compound	theory	remark	result
individual H atom on the (111) surface of Al	r2SCAN+rVV10	-	distance to the nearest Al atom (at its lowest site) 1.91 Å; height above the clean surface's outermost atom (at its lowest site) 0.89 Å; magnitude of its Hirshfeld spin moment (at its lowest site) 0.00 μB
single Cu adatom on a 1-ML pseudomorphic Al overlayer on Ru(0001)	r2SCAN+rVV10	the added element's arrangement is assumed	distance to the nearest Al atom (at the easiest hop's saddle) 2.32 Å; height above the clean surface's outermost atom (at the easiest hop's saddle) 1.72 Å; magnitude of its Hirshfeld spin moment (at the easiest hop's saddle) 0.00 μB
single Ru adatom on a 1-ML pseudomorphic Al overlayer on Cu(111)	r2SCAN+rVV10	the adatom is metastable, as it's lower once it enters or rearranges the surface; the adatom is partly embedded, or the surface buckles under it; the added element's arrangement is assumed	distance to the nearest Al atom (at its lowest site) 2.40 Å; height above the clean surface's outermost atom (at its lowest site) 1.68 Å; magnitude of its Hirshfeld spin moment (at its lowest site) 0.00 μB
single H atom adsorbed on clean AlN(10$\bar{1}$0)	r2SCAN+rVV10	-	distance to the nearest Al atom (at the easiest hop's saddle) 1.84 Å; height above the clean surface's outermost atom (at the easiest hop's saddle) 1.08 Å; Bader charge (at the easiest hop's saddle) -0.38 e; magnitude of its Hirshfeld spin moment (at the easiest hop's saddle) 0.27 μB